{"compound": "chalcopyrite CdSiAs2", "space_group": "I-42d", "system": "Zn substituting for Cd, 1 in 8", "method": "DFT-LDA", "remark": "doubtful: it includes the strain energy of another functional's geometry", "energy of substitution [eV]": -0.17}
{"compound": "bismuth oxyselenide(101) surface", "space_group": "No. 139", "system": "3.7 Å slab", "method": "DFT (PBEsol)", "average distance from each atom to its closest neighbor [Å]": 2.277, "extent of the slab's atomic coordinates along the surface normal [Å]": 1.965, "minimum distance between any two atoms [Å]": 2.114}
{"compound": "AgCuNiSn", "space_group": "Pmn21", "system": "(100) surface, 8.7 Å film", "method": "DFT (PBEsol)", "surface formation energy [J m-2]": 1.14}
{"compound": "TiHfCN", "space_group": "R3m", "system": "(11-20) surface, 6.3 Å film", "method": "DFT (PBEsol)", "surface formation energy [J m-2]": 3.35}
{"compound": "HfZrO4", "space_group": "Cmmm", "system": "(010) surface, 10.4 Å film", "method": "DFT (PBEsol)", "electron affinity χ [eV]": 3.98}
{"compound": "Ti4CN3", "space_group": "No. 221", "method": "DFT (PBEsol)", "DOS near E_F (about ±0.4 eV) [states/eV per atom]": 0.356}
{"compound": "Rb2SnBr3Cl3", "space_group": "No. 42", "method": "PBE+D3", "remark": "doubtful", "harmonic mean of the directional hole effective masses [m0]": 1.383}
{"compound": "TiZrO4", "space_group": "I41/a", "method": "SevenNet-l3i5 (machine-learned potential)", "cell volume per atom [Å3/atom]": 11.1}
{"compound": "CdCl2", "space_group": "R-3m", "system": "sheet, 1 layer", "method": "DFT-LDA", "harmonic mean of the directional hole effective masses [m0]": 1.009}
{"compound": "ordered Si0.5Ge0.375Sn0.125", "space_group": "No. 156", "method": "DFT-LDA", "DOS near E_F (about ±0.4 eV) [states/eV per atom]": 0.113}
{"compound": "ordered Ga0.5Al0.5P", "space_group": "No. 160", "system": "neutral gallium vacancy, simulation box of 28 atoms", "method": "DFT (PBEsol)", "remark": "doubtful: the moment doesn't fit the electron count, so bands are partly filled on this k-mesh", "net spin magnetisation per cell [μ_B]": 1.15, "maximum local spin moment [μ_B]": 0.169}
{"compound": "1T-titanium(IV) selenide", "space_group": "No. 164", "method": "LDA (VWN)", "DOS near E_F (about ±0.2 eV) [states/eV per atom]": 0.327, "mean carrier speed at the Fermi energy [10⁵ m/s]": 4.248}
{"compound": "ordered In0.5Al1.5O3", "space_group": "No. 146", "system": "zinc at the aluminum position (site 2 of 3), 1/12 substitution", "method": "BLYP", "remark": "doubtful: a missing or small moment may come from starting with too little spin, or none", "theoretical largest spacing between adjacent energy levels near the Fermi level [eV]": 3.687, "theoretical energy gap between occupied and unoccupied states [eV]": 0.000}
{"compound": "ordered Sn0.0625Si0.4375Ge0.5", "space_group": "No. 6", "system": "neutral germanium vacancy (site 5 of 8), supercell size: 32 atoms, reference: pure elements", "method": "DFT (PBE)", "ΔE_f [eV]": 2.28}
{"compound": "spinel trisilicon tetranitride", "system": "neutral nitrogen self-interstitial, simulation box of 28 atoms", "method": "r2SCAN+D3(BJ)", "remark": "doubtful: the moment doesn't fit the electron count, so bands are partly filled on this k-mesh", "net spin magnetisation per cell [μ_B]": 0.500, "maximum local spin moment [μ_B]": 0.171}
{"compound": "AlB2N2P(100) surface", "space_group": "No. 44", "system": "4.0 Å slab", "method": "PBE+D3", "work function φ [eV]": 4.76}